Computed values

formula & space group & system & method & result \\
\hline
Mg₃Ni₄Al & P4/mmm & - & r2SCAN & per-atom electron population of the occupied Ni(3d) states 9.1; mean energy of the filled nickel 3d states measured from the Fermi level -1.82 eV; per-atom electron population of the occupied Al(3p) states 2.6; mean energy of the filled aluminum 3p states measured from the Fermi level -4.14 eV \\
Y₂Cr₃O₁₂ & Fddd & - & r2SCAN & Vzz at the Y nucleus 5.18 ×10²¹ V/m²; ηQ(Y) 0.30 \\
Ag₃SnTe₄ & Pmn2₁ & - & r²SCAN+rVV10 & density of states at the Fermi level 0.47 per eV per atom \\
Na₄Zr₂Ge₃O₁₂ & R-3c & - & r2SCAN & compression modulus 94 GPa \\
MgNi₆ZnN₂ & Fm-3m & - & r2SCAN & mean net atomic charge of Mg from Bader analysis 1.58 e; mean net atomic charge of Ni from Bader analysis 0.11 e; mean net atomic charge of Zn from Bader analysis 0.28 e; mean net atomic charge of N from Bader analysis -1.26 e \\
Mn₂Si & Immm & - & r2SCAN & elastic modulus c11 182 GPa; elastic modulus c12 44.7 GPa; elastic modulus c13 35.2 GPa; elastic modulus c22 148 GPa; elastic modulus c23 40.4 GPa; elastic modulus c33 247 GPa \\
Cs₂GdScSe₄ & P-3m1 & - & r²SCAN+rVV10 & ⟨V_Bader⟩(Cs) 35.8 Å^3; ⟨V_Bader⟩(Gd) 17.3 Å^3; ⟨V_Bader⟩(Sc) 11.4 Å^3; ⟨V_Bader⟩(Se) 36.1 Å^3 \\
Ta₃CoAl₂C & Fd-3m & - & r2SCAN & per-atom electron population of the occupied C(2p) states 3.3; mean energy of the filled carbon 2p states measured from the Fermi level -4.91 eV \\
Ta₂Ni₉Al & P4/mmm & - & r2SCAN & magnitude of the Al quadrupole coupling constant 0.236 MHz; highest nuclear quadrupole resonance frequency of aluminum 0.071 MHz \\
Ba3Pd4Bi2 & C2/m & - & r²SCAN+rVV10 & elastic modulus c46 1.7 GPa \\
YbAu & Pm-3m & - & r2SCAN & L* (CIELAB colour) 75; a* (CIELAB colour) 8; colour coordinate b* 19; C* 21 \\
YScMg₁₄ & P4/mmm & - & r2SCAN & R(450 nm) 71 %; R(550 nm) 74 %; R(633 nm) 77 %; R(650 nm) 77 % \\
InTa₂S₄ & Imm2 & - & r2SCAN & elastic modulus c44 16.4 GPa; elastic modulus c55 58.7 GPa; elastic modulus c66 8.2 GPa \\
LuRuB4 & Pbam & 99Ru Mössbauer spectrum & r2SCAN & Ru IS vs. Ru metal -0.23 mm/s; Ru quadrupole interaction eQV_zz 0.38 mm/s; Vzz at the Ru nucleus 4.95 ×10²¹ V/m²; ηQ(Ru) 0.55 \\
RbKMoSe₄ & P2₁/m & - & r²SCAN+rVV10 & Vzz at the Rb nucleus 0.94 ×10²¹ V/m²; ηQ(Rb) 0.97; magnitude of the Rb quadrupole coupling constant 3.04 MHz; highest nuclear quadrupole resonance frequency of rubidium 1.75 MHz; Vzz at the K nucleus 1.16 ×10²¹ V/m²; ηQ(K) 0.71 \\
RaVS₃ & Cmc2₁ & - & r2SCAN & Vzz at the Ra nucleus 9.04 ×10²¹ V/m²; ηQ(Ra) 0.93; Vzz at the V nucleus 9.04 ×10²¹ V/m²; ηQ(V) 0.07; magnitude of the V quadrupole coupling constant 11.4 MHz; highest nuclear quadrupole resonance frequency of vanadium 2.44 MHz \\